DFT results

Formula; Case; Theory; Remark; Result
amorphous InGaZnO₄ quenched at 270 K/ps; O atom (neighbours Ga at 1.85 Å (which has 4 O), Ga at 1.89 Å (4 O), In at 2.09 Å (5 O)), defect-free quenched configuration #6, spectral broadening 1 eV, measured ZnO peak used as the energy calibration standard; r2SCAN with a full core hole; "such values missed their lab check; a learned potential made the glass"; "onset of the O K-edge absorption (where the cross-section reaches 0.25 Mb) 532.45 eV; centroid of the O K-edge absorption (over 528 to 548 eV) 538.85 eV; peak energy of the O K-edge absorption (1st of 3 peaks) 534.6 eV; peak energy of the O K-edge absorption (2nd of 3 peaks) 542.2 eV; peak energy of the O K-edge absorption (3rd of 3 peaks) 544.0 eV"
amorphous 2:1:2 indium-gallium-zinc oxide; O atom (neighbours Ga at 1.85 Å (which has 5 O), Zn at 1.97 Å (4 O), In at 2.20 Å (6 O), In at 2.58 Å (6 O)), defect-free quenched configuration #6, spectral broadening 1 eV, measured ZnO peak used as the energy calibration standard; r2SCAN with half a core hole; "such values missed their lab check; a learned potential made the glass"; "onset of the O K-edge absorption (where the cross-section reaches 0.25 Mb) 531.97 eV; centroid of the O K-edge absorption (over 528 to 548 eV) 538.86 eV; peak energy of the O K-edge absorption (1st of 3 peaks) 534.2 eV; peak energy of the O K-edge absorption (2nd of 3 peaks) 539.1 eV; peak energy of the O K-edge absorption (3rd of 3 peaks) 542.3 eV"
amorphous In-Ga-Zn oxide (In:Ga:Zn = 3:2:1); "O atom (neighbours Ga at 1.93 Å (which has 4 O), Zn at 1.97 Å (4 O), Ga at 2.00 Å (4 O), In at 2.21 Å (5 O); 2.47 Å from the defect) at an O vacancy (charge +2; the missing O was bonded to 2 In, 1 Ga and 1 Zn; nearest metals Ga at 2.0 Å, In at 2.1 Å, Zn at 2.2 Å, In at 2.2 Å and In at 3.4 Å), 1 eV broadening, energy scale calibrated to ZnO's measured peak"; r2SCAN with a full core hole; "such values missed their lab check; a learned potential made the glass"; "onset of the O K-edge absorption (where the cross-section reaches 0.25 Mb) 532.98 eV; centroid of the O K-edge absorption (over 528 to 548 eV) 538.42 eV; peak energy of the O K-edge absorption (the only peak) 535.7 eV"
amorphous gallium-zinc oxide (1:5 Ga:Zn); "O atom (neighbours Zn at 1.82 Å (which has 3 O), Zn at 2.00 Å (4 O), Zn at 2.06 Å (4 O), Zn at 2.16 Å (4 O); 2.46 Å from the defect) at an O vacancy (charge +2; the missing O was bonded to 4 Zn; nearest metals Zn at 2.1 Å, Zn at 2.3 Å, Zn at 2.3 Å, Zn at 2.4 Å and Zn at 2.9 Å), broadening = 1 eV, energy calibrated to expt. ZnO peak"; LAK with a full core hole on r2SCAN geometries; "such values missed their lab check; a learned potential made the glass"; "onset of the O K-edge absorption (where the cross-section reaches 0.25 Mb) 531.43 eV; centroid of the O K-edge absorption (over 528 to 548 eV) 538.56 eV; peak energy of the O K-edge absorption (1st of 5 peaks) 533.1 eV; peak energy of the O K-edge absorption (2nd of 5 peaks) 535.1 eV; peak energy of the O K-edge absorption (3rd of 5 peaks) 537.2 eV; peak energy of the O K-edge absorption (4th of 5 peaks) 541.9 eV"